Rb5AuO2Te in P4/mmm, No. 123 by HISS → wavenumber of the lowest-lying optical phonon at the Brillouin zone centre (negative if imaginary) 46.01 cm-1
Ba2BiBr in C2/m, No. 12 by AFQMC → E_coh 3.625 eV/atom
SrCa4O5 in C2/m, No. 12 by rigid-ion Morse (force field) → V/N 14.2 Å^3/atom
Ir3Si in I4/mcm by DFT-PBEsol → V/N 13.6 Å^3/atom
CdZn3Hg2S5Se in Cm, +1.2% biaxial strain in the (001) plane by hybrid DFT (HSE06) → theoretical smallest direct gap 1.390 eV, E(ε) − E(0) 2.331 meV/atom, avg. in-plane stress (+ = tension) 1.331 GPa
BaSrBr2I2 in Imma, No. 74 by PET-OMat-S (machine-learned potential) (remark: doubtful: the cell and its end members may not have kept one structure) → E_mix (ref. BaBrI and SrBrI, both P4/nmm) 4.995 meV/atom
HfZrGe2O8 in I-4, No. 82 by DFT (r2SCAN) → wavenumber of the lowest-lying optical phonon at the Brillouin zone centre (negative if imaginary) 155.6 cm-1, average κL at 300 K 11.28 W/(m K), phonon thermal conductivity κph in the plane normal to c at 300 K 12.81 W/(m K), lattice thermal conductivity in the c direction at 300 K 8.214 W/(m K), directionally averaged lattice thermal conductivity at 300 K without isotope scattering 11.42 W/(m K)
AgIn2PSe2 in I-4m2, No. 119, +0.5% (001) biaxial strain by PET-MAD-S 1.6 (machine-learned potential) → E(ε) − E(0) 0.225 meV/atom, avg. in-plane stress (+ = tension) 0.263 GPa